compound & space group & case & theory & remark & result & experiment \\
\hline
ordered BeZnTe0.5Se1.5 & No. 6 & -2% biaxial strain in the (100) plane & r2SCAN & - & lowest optical phonon frequency at Γ (imaginary shown as negative) 55.04 1/cm; average ε_∞ 6.410; long-wavelength index of refraction (isotropic average) 2.532 & - \\
MoSi2-type Zr2Pd & - & +4.5% shear strain between [110] and [001] & PET-MAD-S 1.6 (machine-learned potential) & - & strain energy 7.148 meV per atom; shear stress 2.507 GPa & - \\
GeSi10C & P3m1 & -3% biaxial strain in the (0001) plane, other dimensions held & r2SCAN & - & average nearest-neighbor distance ⟨d_NN⟩ 2.205 Å; d_min(C–first shell) 1.902 Å; longest C–neighbour distance in the first coordination sphere 1.902 Å & - \\
Rb2PdS2 & Immm & -0.5% uniaxial strain along [100] & r2SCAN & - & lowest optical phonon frequency at Γ (imaginary shown as negative) 58.43 1/cm; average ε_∞ 5.074; long-wavelength index of refraction (isotropic average) 2.253 & - \\
Br1 S1 Tb1 & No. 129 & - & PBEsol & - & crystal density 6.627 g/cm³; average nearest-neighbor distance ⟨d_NN⟩ 2.765 Å; length of lattice vector a 4.279 Å; lattice constant c 7.415 Å; mean bond length between the Br site and its 8 nearest neighbours 3.003 Å & Br1 S1 Tb1 (monoclinic, P21/c): density 5.79 g/cm³ (X-ray density) \\
Ca1 Pt3 Si1 & No. 107 & - & HSE06 & without LO-TO splitting & top zone-centre optical mode 476 1/cm & - \\
Fe3Ga & Immm & +2% uniaxial strain along [010] & LDA (VWN) & - & net magnetic moment μ 1.7 μB/atom & - \\
wurtzite magnesium telluride & - & - & PBEsol & without LO-TO splitting & top zone-centre optical mode 260 1/cm & - \\
Ca6 O2 Se3 & No. 12 & +0.5% biaxial strain in the (001) plane & r2SCAN & - & length of lattice vector a 6.628 Å; lattice constant b 11.88 Å; lattice constant c 6.683 Å; crystal density 3.362 g/cm³; average nearest-neighbor distance ⟨d_NN⟩ 2.598 Å; d_min(Se–first shell) 2.823 Å & - \\
BeMgSi2P4 & I-4 & - & TASK & - & hole eff. mass (directional harmonic avg.) 0.433 m0 & - \\
Ti3Ni2Ga & P4/mmm & - & PBEsol & - & lowest optical phonon frequency at Γ (imaginary shown as negative) 93.09 1/cm & - \\
ordered MgS0.25Te0.75 & No. 8 & -1% biaxial strain in the (001) plane & r2SCAN & - & strain energy 1.021 meV per atom; mean in-plane stress (negative in compression) -0.537 GPa & - \\
In5N2PSbAs & Cm & - & HSE06 & - & formation energy 0.0 eV atom⁻¹ & - \\
Mg1 Pd1 Sn1 & No. 216 & - & PET-OMAD-S (machine-learned potential) & - & bulk modulus B_0 81 GPa & - \\
VGe2 (vanadium digermanide) & No. 139 & - & WC & - & computed energy band gap 0.0 eV & - \\
ordered Cs0.5Rb0.5Br2 & No. 12 & - & WC & doubtful: it includes the strain energy of another functional's geometry & mixing enthalpy with respect to C2/m CsBr2 and C2/m RbBr2 2.150 meV per atom & - \\
Au1 N1 Ti1 Zr2 & No. 123 & - & MACE-MPA-0 (machine-learned potential) & - & Voigt–Reuss–Hill shear modulus 61.58 GPa; Young's modulus E in the Hill approximation 160.9 GPa; elastic tensor component C11 237.9 GPa; elastic tensor component C12 78.28 GPa; elastic tensor component C13 99.30 GPa; elastic tensor component C33 217.0 GPa & - \\
Mo1 N4 Ta1 W2 & No. 38 & - & r²SCAN+SOC & - & average volume per atom 10 Å^3/atom & - \\
Ag4 Ni1 & No. 12 & - & HSE06 & - & computed energy band gap 0.0 eV & - \\
Sn1 Zn1 Zr6 & No. 187 & - & PBEsol & - & crystal density 7.309 g/cm³; average nearest-neighbor distance ⟨d_NN⟩ 3.036 Å; length of lattice vector a 6.149 Å; lattice constant c 5.075 Å; mean bond length between the Zn site and its 12 nearest neighbours 3.077 Å & - \\
SrPdO3 & C2/m & - & SOGGA11 & - & average ε_∞ 5.301; long-wavelength index of refraction (isotropic average) 2.302 & - \\
LiZnPO4 (lithium zinc phosphate) & No. 82 & +0.5% uniaxial strain along [100] & PBEsol & - & strain energy 0.052 meV per atom; stress along the uniaxial loading direction (positive for tension) 0.285 GPa & - \\
Cr1 In1 O2 & No. 166 & +1.5% biaxial strain in the (11-20) plane & r2SCAN & without LO-TO splitting & top zone-centre optical mode 585 1/cm & - \\
Ba1 Br6 Ir1 & No. 166 & - & HSE06 & - & average volume per atom 31 Å^3/atom & - \\